According to r2SCAN+rVV10, Na2Si4O9 (sodium tetrasilicate) (P-1) has a net magnetic moment μ of 0.00 μ_B/atom. According to r2SCAN+rVV10, Gd2SnO2Br4 (P-3m1) has a net magnetic moment μ of 0.00 μ_B/atom. At the vdW-DF3-opt2 level, NbW2MoS8 (niobium tungsten molybdenum sulfide) (Pmm2) shows a net magnetic moment μ of 0.00 μ_B/atom. At the r2SCAN meta-GGA level, Li2AlO2F (P-3m1) shows a net magnetic moment μ of 0.00 μ_B/atom. At the DFT (PBEsol) level, intermetallic BaPtSn (P-6m2) shows a net magnetic moment μ of 0.00 μ_B/atom. At the r2SCAN meta-GGA level, intermetallic Ti3In4 (P4/mbm) (remark: the magnetic order is undecided) shows a net magnetic moment μ of 0.00 μ_B/atom. According to r2SCAN meta-GGA, KSCN (potassium rhodanide) (Cm) has a net magnetic moment μ of 0.00 μ_B/atom. According to r2SCAN meta-GGA, ScFe4Si2 (Pnnm) has a net magnetic moment μ of 0.00 μ_B/atom. At the DFT (PBEsol) level, Ru2BH (P63/mmc) shows a net magnetic moment μ of 0.00 μ_B/atom. According to r2SCAN meta-GGA, LiLuTl2 (P4/mmm) has a net magnetic moment μ of 0.00 μ_B/atom. At the vdW-DF-cx level, zavaritskite (BiOF) (P4/nmm) shows a net magnetic moment μ of 0.00 μ_B/atom. At the r2SCAN meta-GGA level, CaLa3Sb4 (calcium lanthanum antimonide) (Pm-3m) shows a net magnetic moment μ of 0.00 μ_B/atom. According to r2SCAN+rVV10, Na2O (disodium oxide) (Fm-3m) has a net magnetic moment μ of 0.00 μ_B/atom. According to r2SCAN meta-GGA, BaMgTi2O6 (barium magnesium titanium oxide) (R3) has a net magnetic moment μ of 0.00 μ_B/atom. At the r2SCAN meta-GGA level, HfMoSi (hafnium molybdenum silicide) (F-43m) shows a net magnetic moment μ of 0.00 μ_B/atom. At the r2SCAN+D4 level, ThTe2Cl2 (P-1) shows a net magnetic moment μ of 0.00 μ_B/atom. At the r2SCAN meta-GGA level, HfTiH3 (C2/m) shows a net magnetic moment μ of 0.00 μ_B/atom. At the r2SCAN+rVV10 level, CdSb2Te4 (R-3m) shows a net magnetic moment μ of 0.00 μ_B/atom. According to r2SCAN+rVV10, CaIrN (calcium iridium nitride) (P42/mmc) has a net magnetic moment μ of 0.00 μ_B/atom. According to r2SCAN+rVV10, intermetallic Zr2Rh (I4/mcm) has a net magnetic moment μ of 0.00 μ_B/atom. At the r2SCAN+rVV10 level, Hf2HgB2Te (P-3m1) shows a net magnetic moment μ of 0.00 μ_B/atom. According to r2SCAN+rVV10, LiSrAlSb2 (lithium strontium aluminum antimonide) (I-4m2) has a net magnetic moment μ of 0.00 μ_B/atom. At the r2SCAN meta-GGA level, intermetallic La3PdIn5 (P-62m) shows a net magnetic moment μ of 0.00 μ_B/atom. At the r2SCAN meta-GGA level, LiSrSnGe (lithium strontium tin germanide) (Cmcm) shows a net magnetic moment μ of 0.00 μ_B/atom. According to HSE06 hybrid DFT, LaCd3N3 (lanthanum cadmium nitride) (P63/m) has a net magnetic moment μ of 0.00 μ_B/atom. According to rev-vdW-DF2, HfNI (Pmmn) has a net magnetic moment μ of 0.00 μ_B/atom. According to r2SCAN meta-GGA, HgIn2O4 (mercury indium oxide) (Fd-3m) has a net magnetic moment μ of 0.00 μ_B/atom. At the DFT (PBEsol) level, intermetallic PaNi (Cmcm) shows a net magnetic moment μ of 0.00 μ_B/atom. According to r2SCAN+rVV10, Zn2(NH2)F3 (Pnma) has a net magnetic moment μ of 0.00 μ_B/atom. According to r2SCAN meta-GGA, Y3Ru2Ge3 (yttrium ruthenium germanide) (Cmcm) has a net magnetic moment μ of 0.00 μ_B/atom. At the r2SCAN meta-GGA level, dolomite-type barium titanium borate (R-3) shows a net magnetic moment μ of 0.00 μ_B/atom. According to r2SCAN+rVV10, Ge2Cl3F (Cm) has a net magnetic moment μ of 0.00 μ_B/atom.